First-principles data

With rev-vdW-DF2, we obtain for the band of the Si-O stretch of OH bonded to Si (mixed with the motion of the slab's own bonds; 2 modes per cell) at the reacting site after the step O-HfCl3* + tBuOH → O-HfCl2(OtBu)* + HCl (earlier: HfCl4 binds at O-H and loses Cl as HCl) on hydroxylated α-cristobalite SiO₂(101) (single silanols, 4.9 OH/nm²) (simulation cell of 1.6 nm²) (remark: not checked against measurements; the product may have lower forms) an infrared intensity (per cell, field normal to the surface) of 53 km/mol.
Calculations on the band of the umbrella of CH3 bonded to Si (3 modes per cell) at the reacting site after the step N-H* + SiMe3(NMe2) → N-SiMe3* + HNMe2 on β-Si3N4(10-10) with 4.5 NH2 and 4.5 NH per nm² (1.3 nm² cell) with rev-vdW-DF2 (remark: not checked against measurements; the product may have lower forms) yield an infrared intensity (per cell, field normal to the surface) of 33 km/mol.
Calculations on the band of the Si-Si stretch of Si bonded to three C and Si (mixed with the motion of the slab's own bonds; one mode per cell) at the reacting site after the step SiMe3(NMe2) → SiMe3* + NMe2* on clean (100) face of silicon with p(2×2)-ordered buckled dimers (simulation cell of 1.2 nm²) with rev-vdW-DF2 (remark: not checked against measurements; the product may have lower forms) yield an infrared intensity (per cell, field normal to the surface) of 0.1 km/mol.
With PBEsol, we obtain for the band of the antisymmetric deformation of CH3 bonded to N (8 modes per cell) at the reacting site after the step SiMe2(NMe2)2 → SiMe2(NMe2)* + NMe2* on adsorbate-free (-111) face of monoclinic-phase HfO₂ (simulation cell of 1.3 nm²) (remark: not checked against measurements; the product may have lower forms) an infrared intensity (per cell, field normal to the surface) of 16 km/mol.
With PBEsol, we obtain for the band of the skeletal bend at CH bonded to two C and Ru (mixed with the bend of CH bonded to two C and Ru; the 2nd highest in wavenumber of 4 such; one mode per cell) at the reacting site after the step RuCp2 → C10H9Ru* + H* (RuCp2 dissociates at a C-H bond of a ring) on clean Ru(0001) surface (simulation cell of 1.0 nm²) (remark: not checked against measurements; the product may have lower forms) an infrared intensity (per cell, field normal to the surface) of 0.0 km/mol.
With rev-vdW-DF2, we obtain for the band of the torsion of OH bonded to Ga (one mode per cell) at the reacting site after the step O-HfCl3* + H2O → O-HfCl2(OH)* + HCl (earlier: HfCl4 binds at O-H and loses Cl as HCl) on amorphous InGaZnO₄ surface carrying 6.9 × 10¹⁴ OH/cm² (simulation cell of 1.2 nm²) (remark: not checked against measurements; one small patch, and a learned potential made the glass; other bonds also changed, which the equation doesn't show; the product may have lower forms) an infrared intensity (per cell, field normal to the surface) of 20 km/mol.
Calculations on the band of the antisymmetric deformation of CH3 bonded to N (the higher in wavenumber of 2 such; 2 modes per cell) at the reacting site before the step NMe2* → MeN=CH2* + H* (earlier: NMe2 is adsorbed alone) on clean Mo(110) surface (simulation cell of 1.1 nm²) with PBEsol (remark: not checked against measurements) yield an infrared intensity (per cell, field normal to the surface) of 9.3 km/mol.